Computed values

Compound & Symmetry & Functional & Mean atomic volume [Å3/atom] \\
\hline
Ni$_{3}$W$_{4}$ & No. 8 & r2SCAN & 13.8 \\
CoMo$_{5}$Nb$_{6}$ & No. 71 & PET-OMat-S (machine-learned potential) & 16.6 \\
monoclinic Y4SiPTe2 & P2/m, no. 10 & PET-OMat-S (machine-learned potential) & 26.6 \\
Cd$_{2}$Mg$_{2}$S$_{3}$Te & No. 156 & PBEsol & 25.8 \\
Ca$_{2}$CuPt$_{3}$ & No. 166 & HSE06 & 18.2 \\
LaRhGa3 & I4mm & PBEsol & 19.3 \\
Cd$_{8}$Mg & No. 139 & r2SCAN & 21.5 \\
Ba$_{2}$In$_{4}$IrPd & No. 38 & PBEsol & 25.4 \\
AlGa$_{3}$N$_{6}$Sc$_{2}$ & No. 65 & PET-OMat-S (machine-learned potential) & 10.3 \\
Pd5SnTeSe & Cmmm & rev-vdW-DF2 & 19.1 \\
LaY5As6 & C2/m & PET-MAD-S 1.6 (machine-learned potential) & 25.4 \\
Zr7TiCo2Ag6 & I4mm & MACE-MPA-0 (machine-learned potential) & 18.8 \\